| formula | system | method | remark | result |
|---|---|---|---|---|
| Ga-Zn-O in the amorphous phase (Ga:Zn at. ratio 1:1) | O atom (neighbours Ga at 1.83 Å (which has 4 O), Ga at 1.93 Å (4 O), Ga at 1.97 Å (4 O); 2.11 Å from the defect) at an O vacancy (charge +2; the missing O was bonded to 2 Ga and 1 Zn; nearest metals Ga at 1.8 Å, Zn at 2.5 Å, Ga at 2.6 Å, Ga at 2.7 Å and Ga at 3.4 Å), broadening = 1 eV, energy calibrated to expt. ZnO peak | r2SCAN with half a core hole | not checked against measurements; a learned potential made the glass; includes a lasting rearrangement of the glass | peak cross-section of the O K-edge absorption (1st of 2 peaks) 1.08 Mb; peak cross-section of the O K-edge absorption (2nd of 2 peaks) 1.17 Mb |
| In-Ga-Zn oxide (amorphous, 2:3:1 metal atomic ratio) | O atom (neighbours Ga at 1.83 Å (which has 5 O), In at 2.04 Å (5 O), In at 2.18 Å (6 O)), quenched structure 5, no defects, broadening of 1 eV, energy axis shifted so the ZnO peak matches experiment | r2SCAN with a full core hole | not checked against measurements; a learned potential made the glass | peak cross-section of the O K-edge absorption (1st of 4 peaks) 0.79 Mb; peak cross-section of the O K-edge absorption (2nd of 4 peaks) 1.00 Mb; peak cross-section of the O K-edge absorption (3rd of 4 peaks) 0.66 Mb; peak cross-section of the O K-edge absorption (4th of 4 peaks) 0.43 Mb |
| Ga-Zn-O in the amorphous phase (Ga:Zn at. ratio 1:2) | O atom (neighbours Ga at 1.97 Å (which has 5 O), Zn at 1.97 Å (4 O), Zn at 1.99 Å (4 O), Zn at 2.08 Å (5 O)), quenched structure 3, no defects, broadening of 1 eV, energy axis shifted so the ZnO peak matches experiment | r2SCAN with a full core hole | not checked against measurements; a learned potential made the glass | peak cross-section of the O K-edge absorption (1st of 2 peaks) 1.35 Mb; peak cross-section of the O K-edge absorption (2nd of 2 peaks) 0.43 Mb |
| In-Ga-Zn oxide (amorphous, 2:1:3 metal atomic ratio) | O atom (neighbours In at 2.07 Å (which has 5 O), In at 2.16 Å (5 O), In at 2.21 Å (6 O), Zn at 2.37 Å (6 O)), quenched structure 2, no defects, broadening of 1 eV, energy axis shifted so the ZnO peak matches experiment | r2SCAN with half a core hole | not checked against measurements; a learned potential made the glass | peak cross-section of the O K-edge absorption (1st of 3 peaks) 0.95 Mb; peak cross-section of the O K-edge absorption (2nd of 3 peaks) 1.17 Mb; peak cross-section of the O K-edge absorption (3rd of 3 peaks) 0.82 Mb |
| amorphous In-Ga-Zn oxide (In:Ga:Zn = 5:1:3) | O atom (of a hydroxyl; neighbours In at 2.12 Å (which has 5 O), In at 2.25 Å (6 O), In at 2.44 Å (6 O); H at 1.042 Å; 1.04 Å from the defect) at interstitial H (charge +1; as a hydroxyl; nearest metals In at 2.6 Å, In at 2.6 Å, In at 2.7 Å, In at 2.7 Å and In at 2.8 Å), 1 eV broadening, energy scale calibrated to ZnO's measured peak | r2SCAN with a full core hole | not checked against measurements; a learned potential made the glass | peak cross-section of the O K-edge absorption (1st of 4 peaks) 0.79 Mb; peak cross-section of the O K-edge absorption (2nd of 4 peaks) 0.79 Mb; peak cross-section of the O K-edge absorption (3rd of 4 peaks) 1.35 Mb; peak cross-section of the O K-edge absorption (4th of 4 peaks) 0.41 Mb |
| In-Zn-O in the amorphous phase (In:Zn at. ratio 2:1) | O atom (neighbours Zn at 2.04 Å (which has 4 O), In at 2.11 Å (5 O), In at 2.18 Å (6 O)), quenched structure 4, no defects, broadening of 1 eV, energy axis shifted so the ZnO peak matches experiment | LAK with a full core hole on r2SCAN geometries | not checked against measurements; a learned potential made the glass | peak cross-section of the O K-edge absorption (1st of 4 peaks) 0.95 Mb; peak cross-section of the O K-edge absorption (2nd of 4 peaks) 0.63 Mb; peak cross-section of the O K-edge absorption (3rd of 4 peaks) 0.65 Mb; peak cross-section of the O K-edge absorption (4th of 4 peaks) 0.40 Mb |
| amorphous InGaZnO4 (cooled at 270 K/ps) | O atom (neighbours Ga at 1.86 Å (which has 4 O), In at 2.25 Å (6 O), In at 2.32 Å (6 O)), defect-free, quenched sample 5, rearranged to a lower form, 1 eV broadening, energy scale calibrated to ZnO's measured peak | LAK with a full core hole on r2SCAN geometries | not checked against measurements; a learned potential made the glass | peak cross-section of the O K-edge absorption (1st of 3 peaks) 1.33 Mb; peak cross-section of the O K-edge absorption (2nd of 3 peaks) 0.75 Mb; peak cross-section of the O K-edge absorption (3rd of 3 peaks) 0.60 Mb |
| In-Ga-O in the amorphous phase (In:Ga at. ratio 2:1) | O atom (neighbours Ga at 1.85 Å (which has 5 O), Ga at 2.05 Å (5 O), In at 2.18 Å (6 O), In at 2.29 Å (7 O)), quenched structure 4, no defects, broadening of 1 eV, energy axis shifted so the ZnO peak matches experiment | LAK with a full core hole on r2SCAN geometries | not checked against measurements; a learned potential made the glass | peak cross-section of the O K-edge absorption (1st of 2 peaks) 0.88 Mb; peak cross-section of the O K-edge absorption (2nd of 2 peaks) 1.00 Mb |
| In-Ga-O in the amorphous phase (In:Ga at. ratio 1:1) | O atom (neighbours Ga at 2.00 Å (which has 4 O), In at 2.15 Å (5 O), In at 2.24 Å (6 O), In at 2.39 Å (6 O); 2.19 Å from the defect) at an O vacancy (charge +2; the missing O was bonded to 1 In and 3 Ga; nearest metals Ga at 2.2 Å, Ga at 2.3 Å, Ga at 2.3 Å, In at 2.7 Å and Ga at 3.0 Å), broadening = 1 eV, energy calibrated to expt. ZnO peak | r2SCAN with half a core hole | not checked against measurements; a learned potential made the glass | peak cross-section of the O K-edge absorption (1st of 3 peaks) 1.62 Mb; peak cross-section of the O K-edge absorption (2nd of 3 peaks) 0.57 Mb; peak cross-section of the O K-edge absorption (3rd of 3 peaks) 0.90 Mb |
| amorphous In-Ga-Zn oxide (In:Ga:Zn = 3:2:1) | O atom (neighbours Ga at 1.92 Å (which has 4 O), Ga at 1.96 Å (4 O), Ga at 1.97 Å (4 O), In at 2.45 Å (6 O); 2.22 Å from the defect) at an O vacancy (charge +2; the missing O was bonded to 1 In and 2 Ga; nearest metals Ga at 1.9 Å, Ga at 2.1 Å, In at 2.1 Å, In at 3.3 Å and Ga at 3.5 Å), 1 eV broadening, energy scale calibrated to ZnO's measured peak | LAK with a full core hole on r2SCAN geometries | not checked against measurements; a learned potential made the glass; includes a lasting rearrangement of the glass | peak cross-section of the O K-edge absorption (1st of 4 peaks) 1.63 Mb; peak cross-section of the O K-edge absorption (2nd of 4 peaks) 0.79 Mb; peak cross-section of the O K-edge absorption (3rd of 4 peaks) 0.45 Mb; peak cross-section of the O K-edge absorption (4th of 4 peaks) 0.42 Mb |
| In-Zn-O in the amorphous phase (In:Zn at. ratio 1:1) | O atom (neighbours In at 2.04 Å (which has 5 O), In at 2.12 Å (5 O), In at 2.27 Å (6 O); 3.03 Å from the defect) at an O vacancy (charge +2; the missing O was bonded to 4 In; nearest metals In at 2.6 Å, In at 2.7 Å, In at 2.7 Å, In at 2.8 Å and Zn at 3.4 Å), broadening = 1 eV, energy calibrated to expt. ZnO peak | r2SCAN with half a core hole | not checked against measurements; a learned potential made the glass; includes a lasting rearrangement of the glass | peak cross-section of the O K-edge absorption (1st of 3 peaks) 1.08 Mb; peak cross-section of the O K-edge absorption (2nd of 3 peaks) 0.75 Mb; peak cross-section of the O K-edge absorption (3rd of 3 peaks) 0.79 Mb |
| amorphous In-Zn oxide (In:Zn = 5:1) | O atom (neighbours In at 2.06 Å (which has 5 O), Zn at 2.10 Å (4 O), Zn at 2.15 Å (5 O), In at 2.29 Å (5 O); 2.8 Å from the defect) at an O vacancy (charge +2; the missing O was bonded to 2 In and 1 Zn; nearest metals Zn at 2.3 Å, In at 2.5 Å, In at 2.9 Å, Zn at 3.2 Å and In at 3.2 Å), 1 eV broadening, energy scale calibrated to ZnO's measured peak | LAK with a full core hole on r2SCAN geometries | not checked against measurements; a learned potential made the glass | peak cross-section of the O K-edge absorption (1st of 3 peaks) 1.06 Mb; peak cross-section of the O K-edge absorption (2nd of 3 peaks) 0.47 Mb; peak cross-section of the O K-edge absorption (3rd of 3 peaks) 0.47 Mb |
| amorphous Ga-Zn oxide (Ga:Zn = 5:1) | O atom (neighbours Ga at 1.84 Å (which has 4 O), Ga at 1.85 Å (4 O), Ga at 2.02 Å (4 O)), defect-free, quenched sample 5, 1 eV broadening, energy scale calibrated to ZnO's measured peak | r2SCAN with half a core hole | not checked against measurements; a learned potential made the glass | peak cross-section of the O K-edge absorption (1st of 4 peaks) 1.00 Mb; peak cross-section of the O K-edge absorption (2nd of 4 peaks) 1.10 Mb; peak cross-section of the O K-edge absorption (3rd of 4 peaks) 1.11 Mb; peak cross-section of the O K-edge absorption (4th of 4 peaks) 0.45 Mb |
| In-Ga-Zn oxide (amorphous, 2:1:2 metal atomic ratio) | O atom (neighbours Ga at 1.89 Å (which has 4 O), In at 2.20 Å (5 O), In at 2.23 Å (6 O), In at 2.35 Å (5 O)), quenched structure 5, no defects, broadening of 1 eV, energy axis shifted so the ZnO peak matches experiment | LAK with a full core hole on r2SCAN geometries | not checked against measurements; a learned potential made the glass | peak cross-section of the O K-edge absorption (1st of 3 peaks) 1.03 Mb; peak cross-section of the O K-edge absorption (2nd of 3 peaks) 0.56 Mb; peak cross-section of the O K-edge absorption (3rd of 3 peaks) 0.51 Mb |
| In-Ga-O in the amorphous phase (In:Ga at. ratio 1:2) | mean spectrum of 8 random O atoms, quenched structure 3, no defects, broadening of 1 eV, energy axis shifted so the ZnO peak matches experiment | r2SCAN with half a core hole | not checked against measurements; a learned potential made the glass | peak cross-section of the O K-edge absorption (the only peak) 0.96 Mb |
| amorphous Ga-Zn oxide (Ga:Zn = 1:5) | O atom (neighbours Ga at 1.83 Å (which has 4 O), Zn at 1.93 Å (4 O), Zn at 1.94 Å (4 O)), defect-free, quenched sample 2, 1 eV broadening, energy scale calibrated to ZnO's measured peak | LAK with a full core hole on r2SCAN geometries | not checked against measurements; a learned potential made the glass | peak cross-section of the O K-edge absorption (1st of 3 peaks) 1.03 Mb; peak cross-section of the O K-edge absorption (2nd of 3 peaks) 0.51 Mb; peak cross-section of the O K-edge absorption (3rd of 3 peaks) 0.52 Mb |